{"compound": "Al2Cu2Co2TiHf", "space_group": "P-4m2, tetragonal", "system": "neutral V_Hf, 32-atom cell, from the pure elements", "method": "r²SCAN", "remark": "doubtful: the cells may be in different spin or electronic states, so their differences needn't come from the stated change", "formation energy [eV]": 1.08}
{"compound": "Ta4Sr3O12", "space_group": "Im-3, cubic", "system": "neutral N_i, 38-atom cell, from the pure elements", "method": "SCAN+rVV10", "remark": "doubtful: it includes the strain energy of another functional's geometry", "formation energy [eV]": 1.41}
{"compound": "Sn2Si4C3Ge3", "space_group": "Pm, monoclinic", "system": "neutral V_Si (site 3 of 4), 24-atom cell, from the pure elements", "method": "r²SCAN", "formation energy [eV]": -0.03}
{"compound": "Ga2AlN3", "space_group": "Cc", "system": "neutral N vacancy (site 1 of 3), 36-atom cell, from the pure elements", "method": "r²SCAN", "formation energy [eV]": 5.31}
{"compound": "Mo3WS4Te4", "space_group": "Pmm2, orthorhombic", "system": "neutral V_Mo (next to 2 S and 4 Te), 24-atom cell, from the pure elements", "method": "HSE06", "remark": "doubtful: it includes the strain energy of another functional's geometry", "formation energy [eV]": 4.63}
{"compound": "LaRbSiC4N8", "space_group": "I-4, tetragonal", "system": "neutral V_N (3-fold site), 30-atom cell, from the pure elements", "method": "AM05", "remark": "doubtful: it includes the strain energy of another functional's geometry", "formation energy [eV]": 3.05}
{"compound": "Nb3WS8", "space_group": "Cm", "system": "neutral S vacancy (site 7 of 8), 36-atom cell, from the pure elements", "method": "r2SCAN+rVV10", "remark": "doubtful: it includes the strain energy of another functional's geometry", "formation energy [eV]": 2.52}
{"compound": "Ti5Al2C2N", "space_group": "R-3m", "system": "neutral O interstitial, 40-atom cell, from the pure elements", "method": "r²SCAN", "formation energy [eV]": -3.88}
{"compound": "Ga2In4P3Sb3", "space_group": "P1, triclinic", "system": "neutral V_In (site 4 of 4), 36-atom cell, from the pure elements", "method": "LDA", "remark": "doubtful: it includes the strain energy of another functional's geometry", "formation energy [eV]": 1.82}
{"compound": "CoPbO6At", "space_group": "P312", "system": "neutral H interstitial, 27-atom cell, from the pure elements", "method": "LDA", "remark": "doubtful: it includes the strain energy of another functional's geometry", "formation energy [eV]": 2.09}
{"compound": "ZnCdSe2", "space_group": "C2, monoclinic", "system": "neutral V_Zn (site 1 of 3), 36-atom cell, from the pure elements", "method": "r²SCAN", "formation energy [eV]": 3.71}
{"compound": "OsRb2F2Cl4", "space_group": "C2/m, monoclinic", "system": "neutral F_i, 36-atom cell, from the pure elements", "method": "r²SCAN", "formation energy [eV]": -0.64}